First-principles data

Ti6InGaSe (space group F-43m) by vdW-DF-cx (remark: doubtful: it includes the strain energy of another functional's geometry) → ΔH_mix relative to Ti₆Ga₂Se (Fm-3m) and Ti₆In₂Se (Fm-3m) 5.243 meV per atom